Computed values

compound & space group & system & method & remark & result \\
\hline
Cu & Fm-3m & cleavage through a sheet of W on Cu sites in the (111) plane, 4.52 W per nm² or 1 per 4 primitive cells of the plane, neutral cell, cut between atomic planes 2.06 Å apart & r2SCAN & not checked against measurements & change in work of separation per W solute atom vs. the undoped crystal, without surface relaxation 0.35 eV; σ$_{max}$ of the rigid traction–separation curve 24.5 GPa; relative change in maximum cleavage stress compared with the pristine crystal 10.3 % \\
O vacancy near the interface of HfO$_2$/SiO$_2$ on the (001) surface of Si & - & 2.7 Å into the amorphous SiO2 from interface 2, the first interface of SiO2 with HfO2, at a site bonded to 2 Si & TASK & one site in one model; shallow levels aren't counted & stable charge q for E$_V$ ≤ E$_F$ ≤ E$_C$ of Si 0.00 e \\
a-In–Ga–Zn–O with cation ratio In:Ga:Zn = 3:1:2 & - & Ga atom (bonded to 4 O at 1.84 to 1.88 Å), melt-quench model no. 3, without defects & r2SCAN & such values missed their lab check; a learned potential made the glass & NQCC C_Q for Ga-71 14.3 MHz; EFG tensor asymmetry 0.81 \\
neutral Mo atom interacting with a neutral Tl atom in vacuum & - & lowest-energy electronic solution found, classical scattering integral over the repulsive part of the pair potential, Tl impact on Mo at rest, energy as E$_{lab}$ & scalar-relativistic r2SCAN & not checked against measurements & nuclear stopping cross section at 313 eV 771 eV Å²; nuclear stopping cross section at 939 eV 1470 eV Å²; nuclear stopping cross section at 3130 eV 2820 eV Å²; nuclear stopping cross section at 9390 eV 4730 eV Å² \\
gaseous MoF5 & - & name: molybdenum pentafluoride & ωB97M-V//ωB97X-D3(BJ) & - & Mo 4d component of the MO hosting the attached electron after geometry relaxation of the anion 67 %; F 2p component of the MO hosting the attached electron after geometry relaxation of the anion 26 %; share of the attached electron's orbital in the relaxed anion not accounted for by the isolated atoms' occupied shells 6 %; √⟨r²⟩ of the excess-electron orbital at the anion's equilibrium structure 1.3 Å \\
oxygen at the Σ3 (111) coherent twin boundary with a [1$\bar{1}$0] tilt axis in fcc aluminum & - & segregant areal density 1.21 nm^-2 & r2SCAN & this method missed its lab check; the solute's site lies off the boundary plane & segregation energy at the most favorable segregation site, referenced to the lowest-energy bulk Al site (negative means segregation is favorable) -0.01 eV \\
polar orthorhombic ZrO$_2$ (space group Pca2_1) with 6.25% of the cations replaced by La and 3.12% by Mo & - & unstressed, disorder represented by a single Zr$_{29}$La$_2$MoO$_{64}$ quasirandom cell & PBEsol & not checked against measurements & Hill average of the bulk modulus, K$_H$ 182 GPa; Hill-averaged shear modulus 91 GPa \\
brookite TiO2 with 1 Al for Ti and 1 V for Ti in 16 formula units & - & space group P1, fully optimized lattice, most stable atomic arrangement found & r2SCAN+rVV10 & not checked against measurements; the brookite cell's phonons weren't tested & smallest unit cell dimension 5.104 Å; middle lattice parameter 5.425 Å; lattice constant along the longest crystallographic axis 9.127 Å; V$_{cell}$/Z 31.59 Å³; maximum atomic displacement from ideal positions 0.20 Å \\
Si0.5Ge0.5(100), with OH on each dimer's Si and H on its Ge, on alternate sides of the row & - & etch step (*Ge)(*GeH)(*Si)Si(OH) + HF(g) → (*Ge)(*GeH)SiF(OH) + *SiH (HF breaking the Si-Si back bond), at the Si that starts bonded to O at 1.66, Si at 2.36, Ge at 2.40 and Ge at 2.47 Å, whose 2.36 Å bond breaks, 1.22 nm² cell & r2SCAN+rVV10 & this method missed its lab check on barriers; one random arrangement of the alloy & reaction barrier measured from the adsorbed initial state 1.74 eV; ΔE$_{TS}$ vs. isolated reactants 1.01 eV; reverse activation barrier 2.06 eV \\
the reaction CpH* → (Cp)* + H* on Si-terminated TaSi2(10-12) & - & - & rev-vdW-DF2 & this method missed its lab check; a much lower path may exist & E$_{TS}$ − E$_{IS}$, with the adsorbed reactant as initial state 1.10 eV; E$_{TS}$ relative to the gas-phase reactant -0.19 eV \\
the reaction HBr* + O* → OH* + Br* on Si-terminated Mo3Si(110) & - & - & RPBE//rev-vdW-DF2 & not checked against measurements & reaction energy E$_{rxn}$, non-interacting separate adsorbates -1.21 eV \\
gas-phase reaction GaMe2(CF3) → GaMe(CF3) + Me & - & - & ωB97M(2)//PBE0-D3(BJ) & not checked against measurements & reaction enthalpy for bond cleavage at 298 K 327.1 kJ/mol \\
elementary step SiFI* → SiF* + I* on the Ni-terminated (100) surface of δ-Ni$_2$Si (axes b < a < c) & - & - & rev-vdW-DF2 & this method missed its lab check; an adsorbate has partly split; the saddle is mainly another motion than the bond's breaking & E$_{TS}$ − E$_{IS}$, with the adsorbed reactant as initial state 0.25 eV \\
gaseous WCl2(NH2) & - & name: amidodichlorotungsten & binary-encounter-Bethe (BEB) theory on Hartree-Fock orbitals with an ωB97M-V threshold & not checked against measurements; Hartree-Fock's electronic state may differ from DFT's & maximum total ionisation cross section by electron impact 13.5 Å²; electron energy at which the ionization cross section peaks 72 eV \\
AlSb & - & O in an interstitial position, 1E20 defects/cc, defect charge -2, free-carrier scattering off & HSE06 (partly with r2SCAN force constants) + T-matrix and Boltzmann transport & the same calculation in r2SCAN missed its lab check on dopants that give free carriers; the defect's scattering is probably a little low & relative decrease in lattice thermal conductivity κ$_L$ at room temperature 71 %; additional thermal resistivity at room temperature 36 m K/kW \\
SiMe3(NMe2) adsorbed on β-Si3N4(0001) with 6.0 NH2 and 6.0 NH per nm² & - & non-dissociative adsorption, θ = 0.67 nm⁻² & RPA@PBEsol//r2SCAN+rVV10 & not checked against measurements & ΔE$_{ads}$ (negative means binding) -0.36 eV \\
the reaction cyclo[CH2CH2CH2CH2CH2CH2]* → cyclo[CH2CH2CH2CH2CH2CH]* + H* on Si-terminated hexagonal MoSi2(10-11) & - & - & harmonic transition-state theory on RPBE//rev-vdW-DF2 & the reactant is unbound in this method, so this means little & log10 of the forward rate constant in s⁻¹ at 200 °C -5.8; log10 of the forward rate constant in s⁻¹ at 300 °C -2.7; log10 of the forward rate constant in s⁻¹ at 400 °C -0.5 \\
HfCl$_4$ adsorbed on fluorinated monoclinic ZrO$_2$(001) with 7.5 bridging F per nm² & - & non-dissociative adsorption, θ = 0.93 nm⁻² & rev-vdW-DF2//r2SCAN+rVV10 & not checked against measurements & ΔE$_{ads}$ (negative means binding) -1.97 eV \\
Si-H bond cleavage in Si(GeH$_3$)F$_2$-H (a cluster model of SiGe) by F⁻ in aqueous solution & - & extra explicit waters: 3, etchant: 1 M, mechanism: associative & PBE0-D3(BJ)/SMD//B3LYP-D4 & this method missed its lab check; the change with temperature is unreliable & log₁₀(k$_{TST}$/s⁻¹) per bond (80 °C, [etchant] = 1 M) 1.3 \\
bare Ir(111) & - & surface Ir atom (bonded to 9 Ir, and to Si of the adsorbate; level with the adsorbate-free surface's top heavy atom; one of 2 alike) beside the adsorbed product of the step SiH2Cl* → SiH2* + Cl* (earlier: SiH2Cl2 dissociates at its bond to Cl), coverage 0.98 per nm² & RPBE ΔSCF on r2SCAN+rVV10 geometries & its lab check passed, but had no case like this; one H had left the Si atom beforehand, which the equation doesn't show; the product may have lower forms & Ir 4f7/2 BE (vs. E$_F$, one-point calibration to experiment) 60.38 eV; Ir 4f7/2 CLS relative to the substrate component -0.43 eV \\
gaseous AlH(NMe2)2 & - & name: bis(dimethylamido)hydridoaluminium & CCSD(T)//ωB97X-D3(BJ) & - & vertical ionisation energy (VIE) 8.05 eV \\
gas-phase dissociation Se(SiMe3)Cl⁺ → Se(SiMe3) + Cl⁺ & - & - & ωB97M-V//ωB97X-D3(BJ) & not checked against measurements & energy of dissociation at 0 K 7.28 eV \\
Cl-covered Si(001)-2×1 with rebonded SB steps & - & reaction GeH2(g) + Cl* → GeH2Cl* (insertion in a surface bond) at a surface Si atom that is rebonded to a step, periodic surface cell, 4.73 nm² & transition-state theory on HSE06-D3(BJ)//r2SCAN+rVV10 & not checked against measurements & log10 of the reaction rate per free site in s⁻¹ from the gas at 1 Torr and 400 °C 2.1; log10 of the reaction rate per free site in s⁻¹ from the gas at 1 Torr and 600 °C 2.2; log10 of the reaction rate per free site in s⁻¹ from the gas at 1 Torr and 800 °C 2.2; log10 of the reaction rate per free site in s⁻¹ from the gas at 1 Torr and 1000 °C 2.3; log10[k(400 °C)/s⁻¹], starting from the adsorbed state 3.9; log10[k(600 °C)/s⁻¹], starting from the adsorbed state 6.1 \\
bare W(110) versus amorphous Si$_3$N$_4$ with surface densities of 4.3 nm⁻² NH$_2$ and 4.3 nm⁻² NH & - & initial uptake of bis(cyclopentadienyl)dihydridomolybdenum after the inhibitor acetylacetone (enol) (100 Pa; a full layer wherever it stays), P$_{prec}$ = 10 Pa & transition-state theory on optB88-vdW//r2SCAN+rVV10 (no better than guessing on published processes) & r2SCAN+rVV10 missed its lab check on sticking probabilities; first steps on ideal surfaces, not a film's selectivity; one patch of a glass that a learned potential made; the limits are for a further step that takes 1 s or no time; the slab has a lower form; this approach missed its lab check on selectivity; uptake on W(110) may be too high & lower bound on log10 of the ratio of uptake rates, W(110) to Si$_3$N$_4$, at 150 °C 41.0; lower bound on log10 of the ratio of uptake rates, W(110) to Si$_3$N$_4$, at 250 °C 33.2; lower bound on log10 of the ratio of uptake rates, W(110) to Si$_3$N$_4$, at 350 °C 28.0; upper limit of the log10 uptake-rate ratio W(110)/Si$_3$N$_4$ at 150 °C 43.1; upper limit of the log10 uptake-rate ratio W(110)/Si$_3$N$_4$ at 250 °C 34.9; upper limit of the log10 uptake-rate ratio W(110)/Si$_3$N$_4$ at 350 °C 29.4 \\
amorphous In-Zn oxide (In:Zn = 2:1) & - & Zn atom (bonded to 4 O at 1.90 to 2.10 Å), defect-free, quenched sample 2 & r2SCAN & such values missed their lab check; a learned potential made the glass & ⁶⁷Zn C_Q 19.6 MHz; EFG tensor asymmetry 0.78 \\
a-TiO$_2$ (4.1 OH/nm²) & - & reaction O-H* + MoO2Cl2 → O-MoO2Cl* + HCl at a full inhibitor layer of aniline (bound by aniline + OH* → C6H6N* + H2O; 2.7 per nm²), less one molecule per cell,, simulation cell cross-section 1.46 nm² & r2SCAN+rVV10 & one patch of a glass that a learned potential made & reacting H···Cl separation at the transition state 1.46 Å; reacting Mo···O separation at the transition state 1.88 Å; reacting O···H separation at the transition state 1.32 Å; reacting Mo···Cl separation at the transition state 2.81 Å \\
a-HfO$_2$ (6.7 OH/nm²) & - & reaction O-H* + HfCl4 → O-HfCl3* + HCl at a full inhibitor layer of hexanethiol (bound by HexSH + OH* → C6H13S* + H2O; 4.2 per nm²), surface cell area 1.19 nm², p = 10 Pa & transition-state theory on rev-vdW-DF2//r2SCAN+rVV10 & not checked against measurements; from a constrained structure, not a true saddle; one patch of a glass that a learned potential made; the true top may be higher; with estimated vibrations & base-10 logarithm of the unimolecular rate constant from the adsorbed state in s⁻¹ at 250 °C 3.0 \\
amorphous SiO2 between TiN(001) electrodes with 1.7 more O per nm² & - & N atom (bonded to 1 Si at 1.71 Å and 5 Ti at 2.19 to 2.68 Å; 0.5 Å outside the electrode's outer plane) in a stack & LAK ΔSCF on r2SCAN geometries & atoms' shifts narrowly missed their lab check; one small model of the interface & N 1s BE (vs. E$_F$, calibrated to one measured line) 397.33 eV; ΔE$_B$(N 1s) relative to the mean line inside the electrode 0.16 eV \\
dangling bond on a silicon atom with two Si and one O nearest neighbors, in the vicinity of the Al$_2$O$_3$/Si(001) interface & - & 0.6 Å into the Si from interface 1, the upper (001) face of Si against Al2O3, total charge 0, reaction: Si-H + HF → Si-F + H2 & r2SCAN+rVV10 & one path at one site in one model; not checked against measurements & energy of the initial state with respect to a lone neutral passivated site and a free HF molecule -0.75 eV; ΔE$_{TS}$ relative to a lone neutral passivated DB and HF gas 0.89 eV; relative energy of the final state (zero = neutral passivated site alone + HF gas) -0.55 eV; asymptotic reaction energy (separated reactants to separated products) -1.20 eV \\
dissociative (e,2e) ionization of gas-phase HC$_3$N to CH⁺ and neutral NCC & - & parent molecule: cyanoacetylene & PBE0-D3(BJ)//ωB97X-D3(BJ) & - & minimum energy thermochemically required for the reaction at 0 K 20.31 eV \\
SiPh(OMe)3 adsorbed on bare Mo(110) & - & non-dissociative adsorption, θ = 0.65 nm⁻² & r2SCAN+rVV10 & this method missed its lab check & ΔE$_{ads}$ (negative means binding) -4.68 eV \\
zinc-blende GaP & F-43m & Si on Ga's site, charge +1, no free-carrier scattering, 1e20 defects/cm³ & HSE06 (partly with r2SCAN force constants) + T-matrix and Boltzmann transport & the same calculation in r2SCAN missed its lab check on dopants that give free carriers; the defect's scattering is probably a little low & κ$_L$ (300 K, boundary MFP 20 nm) 7.17 W/mK; κ$_L$ (300 K, boundary MFP 100 nm) 17.8 W/mK; κ$_L$ (300 K, boundary MFP 1000 nm) 43.5 W/mK \\